| Compound | Space group | Case | Method | Remark | Result | expt. |
|---|---|---|---|---|---|---|
| Ag2CdSiTeS3 | Cm | (111) surface | HSE06, as a correction to r2SCAN+rVV10 | a learned potential puts a cut that couldn't be used 0.06 J/m² lower | HSE06-calculated ionization energy (IE) 5.77 eV; depth of the HSE06 conduction band edge below the vacuum level at the most stable surface 4.26 eV | - |
| Zn$_{3}$Ga$_{8}$O$_{3}$N$_{8}$HF | No. 36 | (0 1 0)-oriented surface | HSE06, as a correction to r2SCAN+rVV10 | - | HSE06-calculated ionization energy (IE) 8.67 eV; depth of the HSE06 conduction band edge below the vacuum level at the most stable surface 6.19 eV | - |
| PbZnF6 | R-3 | (01-12) surface | HSE06, as a correction to r2SCAN+rVV10 | - | HSE06-calculated ionization energy (IE) 11.54 eV; E$_{vac}$ − E$_{C}$ (HSE06) 7.41 eV | - |
| Mn$_{2}$O$_{3}$(SeO$_{4}$) | No. 147 | (0001)-oriented surface | HSE06, as a correction to r2SCAN+U+rVV10 | about 0.7 eV less on a face of like energy | HSE06-calculated ionization energy (IE) 9.61 eV; depth of the HSE06 conduction band edge below the vacuum level at the most stable surface 6.89 eV | - |
| RbMgAs | No. 129 | (0 0 1)-oriented surface | HSE06, as a correction to r2SCAN+rVV10 | - | HSE06-calculated ionization energy (IE) 1.91 eV; depth of the HSE06 conduction band edge below the vacuum level at the most stable surface -0.25 eV | - |
| Fe$_{2}$Cr$_{4}$O$_{15}$ | No. 5 | (2 0 1)-oriented surface | HSE06, as a correction to r2SCAN+U+rVV10 | - | HSE06-calculated ionization energy (IE) 9.39 eV; E$_{vac}$ − E$_{C}$ (HSE06) 6.49 eV | - |
| Lu2BiInS6 | C2/m | (001) surface | HSE06, as a correction to r2SCAN+rVV10 | - | HSE06-calculated ionization energy (IE) 7.01 eV; E$_{vac}$ − E$_{C}$ (HSE06) 4.51 eV | - |
| LiCd$_{5}$InS$_{7}$ | No. 6 | (0 0 1)-oriented surface, against: water | HSE06, as a correction to r2SCAN+rVV10 | from the mean of two unlike faces | HSE06-calculated ionization energy (IE) 7.24 eV; E$_{vac}$ − E$_{C}$ (HSE06) 5.04 eV | - |
| wolframite nickel tungsten oxide | - | (0 1 0)-oriented surface | HSE06, as a correction to r2SCAN+U+rVV10 | - | HSE06-calculated ionization energy (IE) 7.53 eV; depth of the HSE06 conduction band edge below the vacuum level at the most stable surface 3.57 eV | - |
| GaAlGe$_{2}$Se$_{2}$ | No. 160 | (0001)-oriented surface, against: TiO2 | HSE06, as a correction to r2SCAN+rVV10 | from the mean of two unlike faces | HSE06-calculated ionization energy (IE) 5.04 eV; E$_{vac}$ − E$_{C}$ (HSE06) 3.76 eV | - |
| Ge$_{2}$Se$_{3}$S | No. 142 | (1 1 2)-oriented surface | HSE06, as a correction to r2SCAN+rVV10 | - | HSE06-calculated ionization energy (IE) 6.35 eV; E$_{vac}$ − E$_{C}$ (HSE06) 4.06 eV | - |
| NaInS2 | R-3m | (10-14) surface, against: water | HSE06, as a correction to r2SCAN+rVV10 | - | HSE06-calculated ionization energy (IE) 6.03 eV; E$_{vac}$ − E$_{C}$ (HSE06) 3.15 eV | - |
| La2O2Te | I4/mmm | (103) surface | HSE06, as a correction to r2SCAN | about 1.9 eV more on a face of like energy | HSE06-calculated ionization energy (IE) 4.41 eV; E$_{vac}$ − E$_{C}$ (HSE06) 1.64 eV | - |
| Tl$_{4}$Al$_{2}$SiTe$_{2}$S$_{5}$ | No. 2 | (0 1 0)-oriented surface | HSE06, with the vacuum from r2SCAN+rVV10 | - | HSE06-calculated ionization energy (IE) 4.41 eV; E$_{vac}$ − E$_{C}$ (HSE06) 2.90 eV | - |
| dicesium oxide | No. 194 | (0001)-oriented surface | HSE06, as a correction to r2SCAN+rVV10 | the crystal distorts in a learned potential | HSE06-calculated ionization energy (IE) 1.90 eV; depth of the HSE06 conduction band edge below the vacuum level at the most stable surface -0.43 eV | Cs2O (phase not stated): electron affinity 0.6 eV (layer in Ag-O-Cs photocathode) |
| ScVO4 | C2/m | (110) surface | HSE06, as a correction to r2SCAN+rVV10 | - | HSE06-calculated ionization energy (IE) 7.78 eV; depth of the HSE06 conduction band edge below the vacuum level at the most stable surface 3.38 eV | - |
| CsLaTh2O6 | P-3m1 | (11-20) surface | HSE06, as a correction to r2SCAN | - | HSE06-calculated ionization energy (IE) 4.85 eV; E$_{vac}$ − E$_{C}$ (HSE06) 0.72 eV | - |
| RaBaCuScO3Te | P4/nmm | (001) surface | HSE06, as a correction to r2SCAN+rVV10 | - | HSE06-calculated ionization energy (IE) 2.09 eV; depth of the HSE06 conduction band edge below the vacuum level at the most stable surface -0.05 eV | - |
| lanthanum orthoarsenate | No. 88 | (0 0 1)-oriented surface, against: GaN | HSE06, as a correction to r2SCAN | - | HSE06-calculated ionization energy (IE) 8.26 eV; E$_{vac}$ − E$_{C}$ (HSE06) 1.91 eV | - |
| CsLiWS$_{4}$ | No. 82 | (1 0 0)-oriented surface, against: water | HSE06, as a correction to r2SCAN+rVV10 | - | HSE06-calculated ionization energy (IE) 6.74 eV; E$_{vac}$ − E$_{C}$ (HSE06) 3.94 eV | - |
| Ti$_{3}$Nb$_{2}$WO$_{14}$ | No. 12 | (1 0 0)-oriented surface | HSE06, as a correction to r2SCAN+rVV10 | - | HSE06-calculated ionization energy (IE) 9.85 eV; depth of the HSE06 conduction band edge below the vacuum level at the most stable surface 7.06 eV | - |
| BaCu2TiS4 | P21/c | (010) surface | HSE06, as a correction to r2SCAN+rVV10 | - | HSE06-calculated ionization energy (IE) 4.94 eV; depth of the HSE06 conduction band edge below the vacuum level at the most stable surface 2.50 eV | - |
| In$_{6}$IrO$_{12}$ | No. 148 | (0001)-oriented surface | HSE06, as a correction to r2SCAN+rVV10 | - | HSE06-calculated ionization energy (IE) 7.49 eV; depth of the HSE06 conduction band edge below the vacuum level at the most stable surface 5.61 eV | - |
| Cs2BaTe2 | P-3m1 | (0001) surface | HSE06, as a correction to r2SCAN+rVV10 | - | HSE06-calculated ionization energy (IE) 2.40 eV; depth of the HSE06 conduction band edge below the vacuum level at the most stable surface -0.38 eV | - |